Computed values

KNa2AlH6 (space group R3)
functional: r²SCAN
formation enthalpy: -0.28 eV atom⁻¹

Mg2InNbO6 (space group No. 2)
functional: r2SCAN+rVV10
formation enthalpy: -2.68 eV atom⁻¹

silver tetrabromomercurate (Ag2HgBr4) (space group No. 227)
functional: r2SCAN+rVV10
formation enthalpy: -0.46 eV atom⁻¹

LiCuCl2 (space group No. 166)
functional: r²SCAN
formation enthalpy: -1.23 eV atom⁻¹

Gd3Lu2Pt2Pb (space group I-42m)
functional: r²SCAN
formation enthalpy: -0.90 eV atom⁻¹

Hg3In2Ga4S12 (space group No. 82)
functional: r2SCAN+rVV10
formation enthalpy: -0.65 eV atom⁻¹

Ac2TeO6 (space group No. 150)
functional: r²SCAN
formation enthalpy: -2.71 eV atom⁻¹

TlBi4O4Cl7 (space group C2221)
functional: r²SCAN
formation enthalpy: -1.26 eV atom⁻¹